* F absorbed interstitially just under the Si-terminated PtSi(011) surface, in the b < a < c setting, the most weakly bound of 8 F adatoms per cell (10.1 nm⁻²), in its most stable site up to 2.37 Å beneath the surface, the others remaining adsorbed: rev-vdW-DF2 (remark: the layer reconstructs the surface, and other reconstructions may be lower; metastable, as a structure with a displaced host atom lies lower) vibrational frequency of F in the fixed host (lowest of three modes) 160 cm⁻¹, vibrational frequency of F in the fixed host (middle of three modes) 235 cm⁻¹, vibrational frequency of F in the fixed host (highest of three modes) 457 cm⁻¹